We ran r2SCAN meta-GGA on a Zn atom (neighbours O at 1.84, 1.89 and 1.95 Å; nearest metal Ga at 2.91 Å; 2.4 Å from the defect) at an O vacancy (charge +2; the missing O was bonded to 1 Ga and 2 Zn; nearest metals Zn at 2.4 Å, Zn at 2.6 Å, Ga at 2.8 Å, Ga at 3.4 Å and Ga at 3.4 Å) in amorphous In-Ga-Zn-O (In:Ga:Zn = 1:3:2) (remark: such values missed their lab check; a learned potential made the glass) and found that its C_Q (e²qQ/h) of ⁶⁷Zn is 53.1 MHz and its EFG asymmetry parameter η is 0.42.